Computed values

When orthorhombic Li2PdSe2 (lithium palladium selenide) (space group No. 36) is calculated with DFT (LDA) (remark: doubtful: the gap is so narrow that the bands may be inverted), the m_e* is 0.48 mₑ.
When orthorhombic CaMg2CdTe3Se (space group No. 42) is calculated with sX-LDA, the calculated bandgap energy is 0.69 eV.